Calculated properties

formula	space group	method	mean atomic volume [Å³/atom]
Sc₃CuO₆ (scandium copper oxide)	P1̄	LDA+U	10.4